When C on O's site in alpha-Al2O3 (R-3c) (charge +2, C1 symmetry, local vibrational mode: the only one) is calculated with r2SCAN (remark: its lab check passed, but had no case like this; may lie within the host's longitudinal optical band), the Δω_harm (¹²C→¹³C at defect C) is -21.5 cm^-1.
We ran ωB97M-V//r2SCAN+rVV10 on the reaction Si3H8(g) → SiH(SiH3)2* + H* (dissociative adsorption) at the two atoms of one dimer (bare Ge and bare Ge) on H/Si(001)-(2×1), H-covered everywhere but the reaction site (2.36 nm² cell) (remark: not checked against measurements) and found that its reactant adsorption energy (negative if bound) is -0.66 eV and its reaction energy ΔE, separated reactants → product is -2.30 eV.
We ran r2SCAN on r2SCAN+rVV10 geometries on a surface Al atom (bonded to 6 Ni and 4 Al, and to Br of the adsorbate; level with the adsorbate-free surface's top heavy atom) beside reacted HBr (split into Br (on Al and Ni) and H (on Ni)) on clean (110) surface of NiAl (coverage 1.08 per nm²) (remark: other products may be lower) and found that its Q_Bader of Al (ground state) is 1.67 e and its Bader charge on Al in the core-hole state, including the charge of the hole is 0.17 e.
When a carbon atom occupying a molybdenum lattice site (C(Mo)) in 2H-MoS₂ (with the pure elements as reservoirs) is calculated with rev-vdW-DF2 with HSE06 band edges (remark: not checked against measurements), the defect formation energy at mid-gap is 7.34 eV and the ground-state defect charge for EF − EV = Eg/2 is -1 e.
We ran rev-vdW-DF2 on the reaction CCHCHCH(C)O* → CHCHC* + CCHO* on Ir(211) (remark: this method missed its lab check) and found that its reaction barrier measured from the adsorbed reactant is 0.69 eV.
We ran r2SCAN+rVV10//rev-vdW-DF2 on the elementary step AlH₂Cl* + * → AlHCl* + H* on Mo(110) (remark: the same calculation in rev-vdW-DF2 missed its lab check) and found that its reaction barrier measured from the adsorbed reactant is 0.02 eV and its transition-state energy relative to the gas-phase reactant is -3.43 eV.
When the gas-phase DEA reaction C₂H₃Cl + e⁻ → CH₂CCl⁻ + H (parent molecule: chloroethylene) is calculated with CCSD(T)//ωB97X-D3(BJ) (remark: not checked against measurements), the 0 K thermochemical threshold energy is 2.89 eV.
When Zn-Zr co-doped wurtzite AlN with 16.7% Zn and 16.7% Zr on the cation sites (stress-free, one quasi-random Al32Zn8Zr8N48 cell) is calculated with HSE06 (remark: this method missed its lab check), the calculated band gap Eg (counting any defect levels) is 3.08 eV.
We ran PBE0-D3(BJ)//ωB97X-D3(BJ) on the gas-phase dissociative ionization e⁻ + 4-ClC6H4NH2 → C6H5ClN (SMILES [NH]c1ccc(Cl)cc1) + H⁺ + 2 e⁻ (parent molecule: 4-chloroaniline) and found that its 0 K thermochemical threshold energy is 17.39 eV.
We ran optB88-vdW//rev-vdW-DF2 on the reaction Al(CH2CHCH2)(N(CH3)2)2* → Al(CH2CHCH2)(N(CH3)2)* + N(CH3)2* on Al/Co-terminated CoAl(110) (remark: the same calculation in rev-vdW-DF2 missed its lab check; the program warned about an electronic state) and found that its reaction barrier measured from the adsorbed reactant is 0.67 eV.
When the gas-phase dissociation Co(PF3)3⁻ → Co(PF3)2 + PF3⁻ is calculated with ωB97M-V//ωB97X-D3(BJ) (remark: not checked against measurements; the double hybrid and the other functionals disagree), the dissociation energy D_0 is 3.97 eV.
We ran HSE06 on NiAs-type SnCu (r2SCAN structure) and found that its ballistic conductance per unit area across the (0001) plane is 0.814 ×10¹⁵ S/m², its ballistic conductance per unit area across the (10-10) plane is 0.853 ×10¹⁵ S/m², its ballistic conductance per unit area across the (11-20) plane is 0.855 ×10¹⁵ S/m² and its ballistic conductance per unit area across the (10-11) plane is 0.826 ×10¹⁵ S/m².